Compound	Symmetry	Case	Method	Remark	Result
ruthenium	No. 194	freestanding [0001]-oriented nanowire, 1.22 nm in diameter,, 37 atoms per repeat	RPBE on rescaled r2SCAN geometries	not checked against measurements	excess energy over the bulk crystal (0 K) 0.853 eV/atom; excess energy per nominal surface area (0 K) 3.02 J/m²
methylated amorphous SiO<sub>2</sub> with 2.8 × 10¹⁴ Si-CH<sub>3</sub>/cm² and 1.4 × 10¹⁴ OH/cm² (SiOCH model)	-	reaction [CO2]H* + RuO4 → [CO2]ORuO2(OH)* at a full inhibitor layer of HCOOH (bound by HCOOH + OH* → CHO2* + H2O; 1.4 per nm²), less one molecule per cell,, 1.45 nm² cell	r2SCAN+rVV10	one patch of a glass that a learned potential made; the slab may have a lower form	reacting H-O distance at the transition state 1.25 Å; reacting C-O distance at the transition state 2.12 Å; reacting C-H distance at the transition state 1.31 Å
SiO<sub>2</sub> on (110) silicon	-	Si atom (bonded to 4 Si at 2.36 to 2.52 Å; 3.5 Å from the defect's centre; 8.5 Å into the Si from the interface) at a Si vacancy (charge 0; 6.7 Å into the Si from the interface) in a stack	HSE06 ΔSCF	atoms' shifts narrowly missed their lab check; one small model of the interface; the frozen core made Si's shifts 12% too large in test molecules	core-level Si 2p binding-energy shift (relative to the mean line inside the Si without the defect) 0.17 eV
Ta(CO)<sub>3</sub>/TaSi<sub>2</sub>(10-12) (Si-terminated)	-	-	optB88-vdW//rev-vdW-DF2	the same calculation in rev-vdW-DF2 missed its lab check	formation energy (against Ta(s), CH4(g), H2O(g) and H2(g)) 3.86 eV
(Al, Nb) co-doped monoclinic Hf<sub>0.5</sub>Zr<sub>0.5</sub>O<sub>2</sub> (P21/c) with 12.5% Al and 12.5% Nb on the cation sites	-	stress-free, one quasi-random Hf12Zr12Al4Nb4O64 cell	r2SCAN+rVV10	-	mean Bader charge of Al 2.60 e; mean Bader charge of Hf 2.72 e; mean Bader charge of Zr 2.68 e; mean Bader charge of Nb 2.88 e; mean Bader charge of O -1.35 e
cerium-doped HfO<sub>2</sub>, antipolar orthorhombic phase (Pbca), dopant concentration 12.5% of cation sites	-	stress-free, one quasi-random Hf28Ce4O64 cell	DFT-PBEsol	not checked against measurements	energy relative to the polar Pca21 phase -6.3 meV per formula unit
InGaZnO4	P2/m	Sn on Ga's site next to a vacancy of Ga, Ga and Zn ordered in rows, charge -1, spin 1/2, about C1 symmetry, nucleus: Sn with 5 O at 1.94 to 2.06 Å, part of the defect, 4.01 Å from the atom with the most spin	DFT-HSE06	this charge is never the stable one	net spin on the atom (in its Voronoi cell) 0.000 electrons
polar orthorhombic ZrO<sub>2</sub> (space group 29) with cation-site La at 6.25% and compensating O vacancies on 1.56% of the O sublattice	-	(111) film at 0% biaxial strain, one quasi-random Zr30La2O63 cell	DFT-PBEsol	not checked against measurements	mean static permittivity (at fixed strain) 27.6; static permittivity normal to the film (at fixed strain) 27.8; mean optical permittivity 5.46; static permittivity along the long axis a (at fixed strain) 23.6; static permittivity along b (at fixed strain) 29.3; static permittivity along the polar axis c (at fixed strain) 29.9
Si(111) terminated with 1 ML H (one per top Si atom) and loaded with 3.5 HCl/nm²	-	removal of one surface atom as SiCl4(g), 1.15 nm² cell	rev-vdW-DF2//r2SCAN+rVV10	not checked against measurements; a rebuilt layer, which a real surface needn't reach; an upper bound	removal energy (at the easiest site found, with any ligands taken from the surface) 2.79 eV
a-HfO<sub>2</sub>	-	reaction Hf-O + NH3 → Hf-NH2 + H-O of one molecule with one Hf-O bond, at one 2.04 Å bond picked as typical, with the attacked Hf bonded to 6 O, and the leaving O to 3 Hf at angles of 103° and 140° to the bond	PBE0-D3(BJ) on r2SCAN+rVV10 geometries	not checked against measurements; a learned potential made the glass; other bonds change too; the search is unsure in glasses with a metal; counted from a lower form of the glass	energy of the molecule beside the bond before it reacts (relative to the free gas and the empty glass) 0.27 eV
SiF<sub>3</sub>N(CH<sub>3</sub>)<sub>2</sub>* → N(CH<sub>3</sub>)<sub>2</sub>* + SiF<sub>3</sub>* over the Si-terminated (011) facet of RhSi (MnP-type structure, b < a < c)	-	-	harmonic transition-state theory on rev-vdW-DF2	this method missed its lab check on barriers	log10 of the forward rate constant in s⁻¹ (200 °C) 10.0; log10 of the forward rate constant in s⁻¹ (300 °C) 10.4; log10 of the forward rate constant in s⁻¹ (400 °C) 10.7; log10 of the backward rate constant in s⁻¹ (300 °C, per site at unit coverages) 3.7; log10 of the reaction probability per collision from the gas (300 °C) -0.7
freestanding (100)-oriented Hf<sub>0.5</sub>Zr<sub>0.5</sub>O<sub>2</sub> thin film 6 cation layers thick, cut from the ferroelectric orthorhombic Pca2_1 phase	-	polar axis c, Hf and Zr in alternate planes, with 1 × (O added as a peroxide) on each face per 26 Å² cell	r2SCAN+rVV10	not checked against measurements	mean bond length of peroxide O bound to 2 cations (at the polarization's negative face) 2.20 Å; mean Bader charge of peroxide O bound to 2 cations (at the polarization's negative face) -0.69 e
the gas-phase dissociation RhCl2(OH)⁻ → RhCl2⁻ + OH	-	-	ωB97M-V//ωB97X-D3(BJ)	not checked against measurements	dissociation energy at 0 K 2.43 eV
sinoite (disilicon dinitride oxide)	-	La dopant on a Si site, in the growth that favours it most, with chemical potentials relative to the elements of -4.06 eV for La and -1.6 eV for Si	r2SCAN with HSE06 band edges	not converged with the cell's size; an unsure finite-size correction; not checked against measurements	formation energy with Fermi level at valence band top (charge -3) 20.81 eV
(0001) face of beta-Si<sub>3</sub>N<sub>4</sub> carrying 6.0 NH<sub>2</sub> and 6.0 NH groups per square nanometer	-	etch step (*N)2(*NH)SiF + H2O(g) → (*N)2SiF(OH)···*NH2 (H2O adding across the Si-N back bond (to *NH); biaxially strained by -4%), 1.38 nm² cell	transition-state theory on HSE06-D3(BJ)//r2SCAN+rVV10 with a ωB97M-V cluster correction	r2SCAN+rVV10 missed its lab check on barriers	log10 of the rate of crossing the barrier in s⁻¹ (from the gas at 1 Torr, per free site, 25 °C) -25.3; log10 of the rate of crossing the barrier in s⁻¹ (from the gas at 1 Torr, per free site, 250 °C) -13.8; log10 of the rate of crossing the barrier in s⁻¹ (from the gas at 1 Torr, per free site, 600 °C) -7.6; log10 of the rate constant of crossing the barrier in s⁻¹ (from the adsorbed state, 25 °C) -21.9; log10 of the rate constant of crossing the barrier in s⁻¹ (from the adsorbed state, 250 °C) -7.8; log10 of the rate constant of crossing the barrier in s⁻¹ (from the adsorbed state, 600 °C) -0.4
platinum	No. 225	in shear on (110) along [001], other stresses relaxed	RPBE	sensitive to the electronic smearing	true shear stress (at 1.4% shear strain) 0.73 GPa; true shear stress (at 3.5% shear strain) 1.80 GPa
Ba3 Bi4 Li4	No. 71	r2SCAN structure, axes a < b < c	DFT-r2SCAN	without dispersion, so weakly bound layers or chains may lie too far apart	ballistic conductance per area (across the (001) plane) 0.0172 ×10¹⁵ S/m²; ballistic conductance per area (across the (100) plane) 0.0514 ×10¹⁵ S/m²; ballistic conductance per area (across the (010) plane) 0.0874 ×10¹⁵ S/m²; ballistic conductance per area (across the (110) plane) 0.0675 ×10¹⁵ S/m²; ballistic conductance per area (across the (101) plane) 0.0501 ×10¹⁵ S/m²; ballistic conductance per area (across the (011) plane) 0.0807 ×10¹⁵ S/m²
polar orthorhombic ZrO<sub>2</sub> (space group 29) with cation-site Er at 6.25% and compensating O vacancies on 1.56% of the O sublattice	-	(001) film at +2% biaxial strain, one quasi-random Zr30Er2O63 cell, single domain, axis 1 the long one and 3 along the polarization as counted from fluorite	r2SCAN+rVV10	not checked against measurements	elastic constant C11 250 GPa; elastic constant C22 348 GPa; elastic constant C33 337 GPa; elastic constant C23 107 GPa; elastic constant C13 75 GPa; elastic constant C12 78 GPa
thermal ALD of Ir on Ir(211) from IrCp(CO)2, then N2H4	-	doses: 10 Pa for 2 s then 100 Pa for 10 s, with 5 s purges	a mean-field microkinetic model on RPBE//rev-vdW-DF2 (worse than guessing on published processes)	this model missed its lab check; every site acts as a step edge in the model; the precursor already loosens a ligand as it lands; the model has no sink for the precursor's carbon, so any that stays limits growth; self-limited growth	net Ir growth per cycle (300 °C) 12 atoms/nm²; net Ir growth per cycle (400 °C) 10 atoms/nm²
the gas-phase reaction Al(C2H5)2(hfac) → AlH(C2H5)(hfac) + C2H4	-	hfac: hexafluoroacetylacetonate	ωB97M(2)//PBE0-D3(BJ)	not checked against measurements	reaction enthalpy at 298 K 125.3 kJ/mol
rutile TiO2	-	(111) film at +2% biaxial strain, space group C2	DFT-PBEsol	not checked against measurements; functionals give different space groups	strain energy relative to the stress-free cell 25.6 meV per formula unit; mean in-plane stress (positive if tensile) 6.2 GPa
reaction CoO(Cp)* → CoO* + (Cp)* on Co(0001)	-	-	harmonic transition-state theory on optB88-vdW//rev-vdW-DF2	the same calculation in rev-vdW-DF2 missed its lab check on barriers; the saddle has no imaginary mode on a rigid slab; the barrier may be far too high, as the path may not begin at the reactant's lowest pose	log10 of the forward rate constant in s⁻¹ (200 °C) 4.4; log10 of the forward rate constant in s⁻¹ (300 °C) 5.9; log10 of the forward rate constant in s⁻¹ (400 °C) 7.0; log10 of the backward rate constant in s⁻¹ (300 °C, per site at unit coverages) 9.6
HfO<sub>2</sub> in the tetragonal P42/nmc structure with Mg replacing 6.25% of the cations, charge-balanced by vacancies on 3.12% of the O sites	-	clamped to the polar phase's (111) plane at +2% biaxial strain, in its own lowest orientation, one quasi-random Hf30Mg2O62 cell	r2SCAN+rVV10	not checked against measurements; the tetragonal cell is distorted, and is tetragonal only on average	mean optical permittivity 4.60
amorphous indium gallium zinc oxide with an atomic ratio of In:Ga:Zn = 4:1:1	-	mean spectrum of 8 random O atoms, defect-free, quenched sample 2, 1 eV broadening, energy scale calibrated to ZnO's measured peak	r2SCAN with a full core hole	not checked against measurements; a learned potential made the glass	peak cross-section of the O K-edge absorption (1st of 2 peaks) 0.91 Mb; peak cross-section of the O K-edge absorption (2nd of 2 peaks) 0.82 Mb